- monoclinic Al2AsN in Cm, (010) biaxial strain, ε = -1%: r2SCAN calculated direct gap Eg,dir 0.660 eV
- Si2GeSn in Pmm2, +2% biaxial strain in the (001) plane: PBE elastic strain energy 6.944 meV atom⁻¹, ⟨σ∥⟩ (tension positive) 2.173 GPa